First-principles data

Crystal & Space group & Case & Theory & Remark & ΔE relative to P4mm [meV/atom] \\
\hline
cubic PbTiO3 & Pm-3m & started as Pmmm & r2SCAN & doubtful: it includes the strain energy of another functional's geometry & 26.75 \\